Simulation summary

Within r²SCAN, CoFe3Ta2 (R-3m, no. 166) is found to have an absolute value of the spin moment μS at the Fe site (SOC included) of 2.30 μB and an absolute value of the spin moment μS at the Co site (SOC included) of 1.35 μB.